Simulation summary

PBE gives Y₂AlN₃ [No. 139] a formation energy of -1.34 eV per atom.
PBEsol predicts that MoRu₂Co [No. 187] has a formation energy of 0.14 eV per atom.
SevenNet-l3i5 (machine-learned potential) gives TiMoCN [No. 160] a formation energy of -0.75 eV per atom.
r2SCAN predicts that ordered Sc₀.₈Al₀.₂N [No. 166] (remark: doubtful: it includes the strain energy of another functional's geometry) has a formation energy of -2.01 eV per atom.
PBEsol predicts that IrO₂ [No. 136] has a formation energy of -0.88 eV per atom. In the lab, it shows a formation enthalpy of -249.4 kJ/mol, or -0.8616 eV/atom (tetragonal, 298 K).
PBE gives CuAu-ordered GaAlAs2 [P-4m2] a formation energy of -0.42 eV per atom.
PET-OMat-S (machine-learned potential) gives In7AlAs3Sb5 [P3m1] a formation energy of -0.14 eV per atom.
PBE gives TiTaAl₄ [No. 38] a formation energy of -0.34 eV per atom.
PBEsol gives ZrGe₃Si₂N₈ [No. 6] (remark: doubtful: it includes the strain energy of another functional's geometry) a formation energy of -0.63 eV per atom.
revTPSS gives In₄GaAlAs₆ [No. 156] (remark: doubtful: it includes the strain energy of another functional's geometry) a formation energy of -0.21 eV per atom.
PBE+D3(BJ) predicts that ordered AlP₀.₁₂₅As₀.₇₅Sb₀.₁₂₅ [No. 25] (remark: doubtful: it includes the strain energy of another functional's geometry) has a formation energy of -0.38 eV per atom.
revTPSS gives ZnLiAl [No. 99] (remark: doubtful: it includes the strain energy of another functional's geometry) a formation energy of 0.03 eV per atom.
LDA predicts that CaCdBr4 [C2/m] (remark: doubtful: it includes the strain energy of another functional's geometry) has a formation energy of -1.72 eV per atom.
LDA predicts that InB₃N₄ [No. 187] has a formation energy of 0.42 eV per atom.
LDA predicts that CsNaGe2Br6 [Pm] (remark: doubtful: it includes the strain energy of another functional's geometry) has a formation energy of -1.21 eV per atom.
r2SCAN gives LiAsWO₆ [No. 74] a formation energy of -1.85 eV per atom.